First-principles data

LaAuSn2 in Immm by DFT-r2SCAN → DOS(EF) (with SOC) 0.38 per eV per atom
Y3AgAu2Zn2In in Amm2 by DFT-r2SCAN → DOS(EF) (with SOC) 0.55 per eV per atom
Au3Sn in I4/mmm by DFT-r2SCAN → DOS(EF) (with SOC) 0.25 per eV per atom
Y2Pt3AuAl4 in P-4m2 by DFT-r2SCAN → DOS(EF) (with SOC) 0.56 per eV per atom
Hf3Rh2CuAl3 in P-62m by DFT-r2SCAN → DOS(EF) (with SOC) 0.26 per eV per atom, cohesive energy per atom with spin-orbit coupling (SOC) 5.57 eV atom⁻¹
YAu5 in P-62m by DFT-r2SCAN → DOS(EF) (with SOC) 0.42 per eV per atom
CH3NH3PoI3 in Pm by DFT-r2SCAN → DOS(EF) (with SOC) 0.10 per eV per atom
Rh2GeBi in Pmc21 by DFT-r2SCAN → DOS(EF) (with SOC) 0.19 per eV per atom
Sr2Rh4Sn3Ge in P-4m2 by DFT-r2SCAN → DOS(EF) (with SOC) 0.47 per eV per atom
BaRhSb in P21/c by r2SCAN+rVV10 → DOS(EF) (with SOC) 0.26 per eV per atom
La3Pt4Al2 in C2/m by DFT-r2SCAN → DOS(EF) (with SOC) 0.59 per eV per atom, cohesive energy per atom with spin-orbit coupling (SOC) 5.52 eV atom⁻¹
Hf2Pt2CuZn in Ibam by DFT-r2SCAN → DOS(EF) (with SOC) 0.43 per eV per atom, cohesive energy per atom with spin-orbit coupling (SOC) 5.43 eV atom⁻¹
Ta2Rh2Pt in C2/m by DFT-r2SCAN → DOS(EF) (with SOC) 0.63 per eV per atom, cohesive energy per atom with spin-orbit coupling (SOC) 6.71 eV atom⁻¹
Y2Ir3Si5 in Ibam by DFT-r2SCAN → DOS(EF) (with SOC) 0.32 per eV per atom, cohesive energy per atom with spin-orbit coupling (SOC) 6.10 eV atom⁻¹
PuRhIrGe2 in I-4m2 by DFT-r2SCAN → DOS(EF) (with SOC) 0.86 per eV per atom
HfTa5C4 in C2/m by DFT-r2SCAN → DOS(EF) (with SOC) 0.28 per eV per atom, cohesive energy per atom with spin-orbit coupling (SOC) 8.10 eV atom⁻¹